Calculated properties

In₆P₅As in Pmm2, orthorhombic, point defect Ru(In) (site 4 of 4), substituted fraction x = 1/12
functional: r²SCAN+D3(BJ)-ATM
remark: doubtful: the moment doesn't fit the electron count, so bands are partly filled on this k-mesh
computed energy gap between occupied and unoccupied states: 0.000 eV

BiSnSe in P3m1, trigonal
functional: optB88-vdW
computed energy gap between occupied and unoccupied states: 0.109 eV

Ba2CoReO6 in Fm-3m, neutral Co-on-Re antisite, 40-atom cell
functional: DFT (PBEsol)
remark: not the ground state
computed energy gap between occupied and unoccupied states: 0.000 eV

ordered In₁.₅Al₀.₅NP in Amm2, orthorhombic, neutral point defect V(Al), 32-atom supercell
functional: r2SCAN meta-GGA
computed energy gap between occupied and unoccupied states: 0.000 eV